Calculated properties

| Compound | Case | Functional | Remark | per-cell infrared absorption intensity for light polarized normal to the surface [km/mol] |
|---|---|---|---|---|
| alpha-cristobalite SiO2 (101) surface carrying 4.9 × 10¹⁴ single silanols/cm² | band of the O-H stretch of hydrogen-bonded OH bonded to Hf and Si (one mode per cell) at the reacting site after the step O-H* + HfCl4 → O-HfCl3* + HCl, lateral cell size 1.6 nm² | rev-vdW-DF2 | not checked against measurements; the product may have lower forms | 0.4 |